Task: estimate the r2SCAN+rVV10 result for the etch step (*Ge)(*GeH)2Ge(CH3) + HCl(g) → (*Ge)(*GeH)GeCl(CH3) + *GeH2 (HCl breaking the Ge-Ge chain bond) on Ge(110), with one H on each top Ge atom (1.36 nm² cell).
Answer: difference in outward supercell dipole between the transition state and the starting surface (TS minus surface) -0.73 e Å, partial atomic charge (Hirshfeld) of the reacting Cl in the transition structure -0.40 e, partial atomic charge (Hirshfeld) of the reacting H in the transition structure -0.06 e and change in outward dipole moment per cell from the initial surface to the adsorbed products -0.30 e Å

Task: estimate the r2SCAN+rVV10 result for the etch step (*Ge)2(*SiH)Ge• + IF5(g) → (*Ge)2(*SiH)GeF + IF4(g) (the dangling bond taking F from IF5) on (100)-oriented Si₀.₅Ge₀.₅ with a 2×1 surface whose dimer atoms each carry one H (1.22 nm² cell) (remark: one random arrangement of the alloy).
Answer: difference in outward supercell dipole between the transition state and the starting surface (TS minus surface) -0.02 e Å, partial atomic charge (Hirshfeld) of the reacting Ge in the transition structure 0.06 e, partial atomic charge (Hirshfeld) of the reacting I in the transition structure 0.91 e and partial atomic charge (Hirshfeld) of the reacting F in the transition structure -0.16 e